DFT results

| compound | functional | remark | result |
|---|---|---|---|
| TiAl<sub>3</sub>(001) [I4/mmm] on top of ThRh<sub>3</sub>(100) [Pm-3m] | r2SCAN+rVV10 | - | work of separation per unit area 5.52 J/m²; shortest nearest-neighbor distance across the interface 2.41 Å; work function of TiAl<sub>3</sub> minus that of ThRh<sub>3</sub> -0.60 eV |
| amorphous HfO<sub>2</sub>/largely disordered CaW interface, interfacial oxygen 4.5 nm⁻² | r2SCAN with HSE06 band edges | a learned potential made the glass; doubtful | p-type SBH 4.703 eV |
| amorphous SiO<sub>2</sub>/largely crystalline HfO<sub>2</sub> with a mixed oxide layer of 75% Sc and 25% Ge | r2SCAN | a learned potential made the glass | V<sub>t</sub> shift -0.050 V; added thickness 2.225 Å; formation energy per cation from the crystalline oxide 0.247 eV |
| Pm-3m HfRu(100) on Pm-3n Mo3Ge(100) | r2SCAN+rVV10 | - | work of separation per unit area 4.72 J/m²; shortest nearest-neighbor distance across the interface 2.38 Å; work function of HfRu minus that of Mo<sub>3</sub>Ge -0.14 eV |
| film of PdGe on 6H-SiC(0001) | r2SCAN | - | interfacial energy 1.60 J/m² |
| YSF(0001) [P6<sub>3</sub>/mmc] on top of Zn<sub>3</sub>Mo<sub>2</sub>O<sub>9</sub>(001) [P2<sub>1</sub>/m] | r2SCAN+rVV10 | - | work of separation per unit area 1.00 J/m²; shortest nearest-neighbor distance across the interface 1.90 Å; interface dipole Δ 1.47 eV |
| film of MoSi<sub>2</sub> on ZnTe(001) | r2SCAN | - | interfacial energy 2.36 J/m² |
| NbP(101) [I4<sub>1</sub>md] on top of Cu<sub>2</sub>CdGeTe<sub>4</sub>(001) [I-42m] | r2SCAN+rVV10 | this method failed a lab check: work of separation | work of separation per unit area 1.67 J/m² |
| CuInS<sub>2</sub>(110) [I-42d] on top of RbCl(110) [Fm-3m] | r2SCAN+rVV10 | - | work of separation per unit area 0.43 J/m²; shortest nearest-neighbor distance across the interface 2.55 Å; interface dipole Δ 1.95 eV |
| AgCuS(010) [Cmcm] on top of PrOBr(001) [P4/nmm] | r2SCAN+rVV10 | - | work of separation per unit area 0.44 J/m²; shortest nearest-neighbor distance across the interface 3.22 Å; interface dipole Δ -0.36 eV |
| LaGa<sub>2</sub>(10-11) [P6/mmm] on top of BaAgP(10-12) [P6<sub>3</sub>/mmc] | r2SCAN+rVV10 | - | shortest nearest-neighbor distance across the interface 2.47 Å; interface dipole Δ 0.97 eV |
| TaB<sub>2</sub>(10-11) [P6/mmm] on top of AlP(110) [F-43m] | r2SCAN+rVV10 | this method failed a lab check: work of separation | work of separation per unit area 1.54 J/m² |
| SrNb<sub>2</sub>O<sub>6</sub>(011) [P2<sub>1</sub>/c] covered by HgCdO<sub>2</sub>(11-1) [C2/m] | r2SCAN+rVV10 with HSE06 band edges | - | band offset VBM(HgCdO<sub>2</sub>) − VBM(SrNb<sub>2</sub>O<sub>6</sub>) 0.49 eV; band offset CBM(HgCdO<sub>2</sub>) − CBM(SrNb<sub>2</sub>O<sub>6</sub>) -2.17 eV |
| W(110)–single-layer PdS<sub>2</sub> interface | r2SCAN+rVV10 | the sheet didn't stay whole | unrelaxed separation energy per unit area 4.314 J/m²; out-of-plane spacing between the 2D layer and the electrode 1.99 Å; work function Φ of the contact 4.956 eV; E<sub>vac</sub>(with sheet) − E<sub>vac</sub>(without sheet) 0.399 eV |
| Ti<sub>3</sub>Al(20-21) [P6<sub>3</sub>/mmc] on top of RuAs<sub>2</sub>(010) [Pnnm] | r2SCAN+rVV10 | - | shortest nearest-neighbor distance across the interface 2.42 Å; interface dipole Δ -0.90 eV |
| Ag(111) on Li2CO3(001) (zabuyelite structure) | r2SCAN+rVV10 with HSE06 band edges | - | n-type SBH 3.81 eV |